Simulation summary

tetragonal In<sub>3</sub>PBi<sub>2</sub> in P4/mmm, tetragonal; r2SCAN meta-GGA; heat of formation 0.16 eV/atom
orthorhombic PdPtNiSi<sub>3</sub> in Pmm2, orthorhombic; DFT-LDA (remark: doubtful: it includes the strain energy of another functional's geometry); heat of formation -0.38 eV/atom
rhombohedral Pb<sub>4</sub>SSe<sub>3</sub> in R-3m, rhombohedral; GGA-PBEsol; heat of formation -0.54 eV/atom
triclinic C<sub>11</sub>H<sub>17</sub>NS<sub>3</sub> in P1, triclinic; DFT-LDA (remark: doubtful: it includes the strain energy of another functional's geometry); heat of formation -0.19 eV/atom
rhombohedral MgPb<sub>3</sub>SnTe<sub>5</sub> in R3m, rhombohedral; GGA-PBEsol; heat of formation -0.44 eV/atom
KV2S2O in P4/mmm; HSE06 hybrid DFT; heat of formation -1.86 eV/atom
triclinic Ca<sub>2</sub>MnN<sub>3</sub> in P-1, triclinic; GGA-PBEsol; heat of formation -0.98 eV/atom
rhombohedral LaScO<sub>3</sub> in R-3c, rhombohedral; GGA-PBEsol; heat of formation -3.62 eV/atom
CrFe2Ru in I4/mmm; r2SCAN meta-GGA (remark: doubtful: it includes the strain energy of another functional's geometry); heat of formation 0.27 eV/atom
orthorhombic CdHg<sub>2</sub>Zn<sub>3</sub>Se<sub>6</sub> in Pmm2, orthorhombic; vdW-DF-cx (remark: doubtful: it includes the strain energy of another functional's geometry); heat of formation -0.46 eV/atom
NiCo5Ge3 in P63/mcm; GGA-PBEsol; heat of formation -0.19 eV/atom
AgAuS in Ima2; SCAN+rVV10 (remark: doubtful: the cell isn't fully relaxed); heat of formation -0.08 eV/atom
tetragonal CrAu<sub>2</sub> in I4/mmm, tetragonal; HSE06 hybrid DFT (remark: doubtful: it includes the strain energy of another functional's geometry); heat of formation -0.09 eV/atom
tetragonal BaAg<sub>2</sub>SnSi in I4mm, tetragonal; GGA-PBEsol; heat of formation -0.35 eV/atom
tetragonal Fe<sub>3</sub>Rh<sub>2</sub> in P4/mmm, tetragonal; DFT-LDA (remark: doubtful: it includes the strain energy of another functional's geometry); heat of formation 0.08 eV/atom
trigonal Ni<sub>5</sub>CuIn<sub>9</sub> in P31m, trigonal; HSE06 hybrid DFT; heat of formation -0.23 eV/atom
tetragonal TaPd<sub>4</sub> in I4/m, tetragonal; MACE-MPA-0 (machine-learned potential); heat of formation -0.42 eV/atom
hexagonal Hf<sub>3</sub>AuCu<sub>2</sub>Zn<sub>3</sub> in P-62m, hexagonal; GGA-PBEsol; heat of formation -0.30 eV/atom
tetragonal Ti<sub>4</sub>VN<sub>4</sub> in I4/m, tetragonal; r2SCAN meta-GGA; heat of formation -1.72 eV/atom
Fe5PtPdNi in Imma; r2SCAN meta-GGA (remark: doubtful: it includes the strain energy of another functional's geometry); heat of formation -0.10 eV/atom
TiCr2Co9 in P4/mmm; DFT-LDA (remark: doubtful: it includes the strain energy of another functional's geometry); heat of formation -0.18 eV/atom
monoclinic C<sub>3</sub>H<sub>5</sub>AuClN in P2<sub>1</sub>/m, monoclinic; HSE06+D3(BJ); heat of formation -0.10 eV/atom
Pt2SiSn in Fdd2; r2SCAN meta-GGA; heat of formation -0.59 eV/atom
tetragonal CaCo<sub>2</sub>Sn<sub>7</sub> in I4/mmm, tetragonal; MS-B86bl (remark: doubtful: it includes the strain energy of another functional's geometry); heat of formation -0.20 eV/atom